| Crystal | Space group | Case | Method | ⁶⁹Ga quadrupolar coupling constant CQ [MHz] | Voronoi spin population of the atom [electrons] |
|---|---|---|---|---|---|
| wurtzite GaN | P63mc | Mo on Ga's site, charge +2, spin 1/2, about Cs symmetry, nucleus: Ga with 4 N at 1.91 to 2.02 Å, 3.25 Å from the atom with the most spin, mean of 2 alike | r²SCAN on HSE06 geometries | 26.3 | 0.011 |